First-principles data

formula, space group, functional, magnetic moment [μB per atom]
AlSbSe₃, Pmc2₁, HSE06+D3, 0.00
Ti2MoTl, P4/mmm, DFT (LDA), 0.00
YHf₂N₃, P3̄m1, DFT-r2SCAN, 0.00
Ag₂ZnSiTe₄, I4̄2m, DFT-r2SCAN, 0.00
Pb₂WO₅, C2/m, r2SCAN+U, 0.00
TlAgTe, Pnma, DFT-HSE06, 0.00
Na₂LiP₃O₉·4H₂O, P1̄, r2SCAN+rVV10, 0.00
Sr2SnO4, P42/ncm, DFT-HSE06, 0.00
Li₄Y₃VO₈, C2, r2SCAN+U, 0.00
delafossite AgInO₂, -, r2SCAN+rVV10, 0.00
MoO₃, P4/nmm, r2SCAN+U, 0.00
Ag₂CuAsSe₄, I4̄, DFT-PBEsol, 0.00